DFT results

LAK on r2SCAN geometries gives an O atom (bonded to 1 In, 1 Ga and 1 Zn; 2.80 Å from the defect) at an O vacancy holding one H (charge +1; as H on metal; the missing O was bonded to 3 In and 1 Ga; nearest metals In at 2.0 Å, Ga at 2.0 Å, In at 2.7 Å, In at 3.3 Å and Ga at 3.6 Å) in amorphous indium gallium zinc oxide with an atomic ratio of In:Ga:Zn = 2:1:1 (remark: such values missed their lab check; a learned potential made the glass) a ¹⁷O quadrupolar coupling constant C_Q of 4.23 MHz.
LAK on r2SCAN geometries predicts that an O atom (bonded to 3 In and 1 Ga; 2.99 Å from the defect) at interstitial H (charge -1; as a hydroxyl; nearest metals Ga at 2.4 Å, In at 2.5 Å, In at 2.8 Å, In at 3.2 Å and Zn at 3.3 Å) in a-InGaZnO4 (cooling rate 3 K/ps) (remark: such values missed their lab check; a learned potential made the glass; it may ionize in a larger cell; metals trap two of the electrons, and in HSE06 such forms are almost never as stable as charge +1; includes a lasting rearrangement of the glass; the sign means little, as η is near 1) has a ¹⁷O quadrupolar coupling constant C_Q of 1.07 MHz.
r2SCAN predicts that an O atom (bonded to 3 In and 1 Ga; 2.73 Å from the defect) at interstitial H (charge -1; as H on metal; nearest metals Zn at 1.6 Å, In at 1.8 Å, In at 3.0 Å, Ga at 3.2 Å and In at 3.2 Å) in amorphous indium gallium zinc oxide with an atomic ratio of In:Ga:Zn = 4:1:1 (remark: such values missed their lab check; a learned potential made the glass; usually not the lowest form at this charge) has a ¹⁷O quadrupolar coupling constant C_Q of 2.81 MHz and a quadrupolar asymmetry of 0.17.
LAK on r2SCAN geometries predicts that an O atom (bonded to 2 In and 1 Ga; 2.41 Å from the defect) at interstitial H (charge -1; as a hydroxyl; nearest metals In at 2.4 Å, In at 2.7 Å, In at 2.7 Å, In at 2.8 Å and In at 3.0 Å) in amorphous In-Ga oxide (In:Ga = 1:2) (remark: such values missed their lab check; a learned potential made the glass; it may ionize in a larger cell; metals trap two of the electrons, and in HSE06 such forms are almost never as stable as charge +1; includes a lasting rearrangement of the glass) has a ¹⁷O quadrupolar coupling constant C_Q of 5.09 MHz.
HSE06 on r2SCAN geometries gives an O atom (bonded to 2 In and 2 Zn at 1.89 to 2.28 Å) in amorphous In-Zn oxide (In:Zn = 5:1) (defect-free, quenched sample 1) (remark: such values missed their lab check; a learned potential made the glass) a ¹⁷O quadrupolar coupling constant C_Q of -2.40 MHz.
HSE06 on r2SCAN geometries gives an O atom (bonded to 1 In and 2 Ga; 3.88 Å from the defect) at an O vacancy (charge +2; the missing O was bonded to 1 In, 1 Ga and 1 Zn; nearest metals Zn at 1.7 Å, Ga at 2.0 Å, In at 2.3 Å, Ga at 2.6 Å and Ga at 2.8 Å) in amorphous In-Ga-Zn oxide (In:Ga:Zn = 1:3:2) (remark: such values missed their lab check; a learned potential made the glass) a ¹⁷O quadrupolar coupling constant C_Q of 5.28 MHz.
r2SCAN predicts that an O atom (bonded to 1 In and 2 Ga; 3.94 Å from the defect) at an O vacancy holding two H (charge 0; as two H on metals; the missing O was bonded to 1 In, 2 Ga and 1 Zn; nearest metals Zn at 1.9 Å, Ga at 2.0 Å, In at 2.2 Å, Ga at 3.0 Å and Ga at 3.2 Å) in amorphous indium gallium zinc oxide with an atomic ratio of In:Ga:Zn = 1:2:1 (remark: such values missed their lab check; a learned potential made the glass; includes a lasting rearrangement of the glass) has a ¹⁷O quadrupolar coupling constant C_Q of 5.36 MHz and a quadrupolar asymmetry of 0.69.
HSE06 on r2SCAN geometries predicts that an O atom (bonded to 2 In and 2 Zn at 1.89 to 2.32 Å) in amorphous In-Ga-Zn oxide (In:Ga:Zn = 5:1:3) (defect-free, quenched sample 3) (remark: such values missed their lab check; a learned potential made the glass) has a ¹⁷O quadrupolar coupling constant C_Q of 0.81 MHz.
LAK on r2SCAN geometries predicts that an O atom (bonded to 1 In and 3 Zn at 1.95 to 2.13 Å) in amorphous In-Ga-Zn oxide (In:Ga:Zn = 1:1:4) (defect-free, quenched sample 1) (remark: such values missed their lab check; a learned potential made the glass) has a ¹⁷O quadrupolar coupling constant C_Q of -3.01 MHz.
LAK on r2SCAN geometries predicts that an O atom (bonded to 4 In at 2.12 to 2.32 Å) in amorphous In-Zn-O with In:Zn = 1:1 (pristine, quenched model 4) (remark: such values missed their lab check; a learned potential made the glass) has a ¹⁷O quadrupolar coupling constant C_Q of -1.55 MHz.
r2SCAN gives an O atom (bonded to 3 In and 1 Zn; 3.62 Å from the defect) at an O vacancy holding two H (charge +2; as one H on metal and a hydroxyl; the missing O was bonded to 2 In and 2 Zn; nearest metals In at 2.0 Å, Zn at 2.2 Å, In at 2.4 Å, Zn at 2.7 Å and Zn at 3.1 Å) in amorphous indium gallium zinc oxide with an atomic ratio of In:Ga:Zn = 3:1:1 (remark: such values missed their lab check; a learned potential made the glass) a ¹⁷O quadrupolar coupling constant C_Q of -2.01 MHz and a quadrupolar asymmetry of 0.54.
LAK on r2SCAN geometries predicts that an O atom (bonded to 3 In and 1 Zn at 1.98 to 2.47 Å) in amorphous In-Zn-O with In:Zn = 2:1 (pristine, quenched model 2) (remark: such values missed their lab check; a learned potential made the glass) has a ¹⁷O quadrupolar coupling constant C_Q of 0.98 MHz.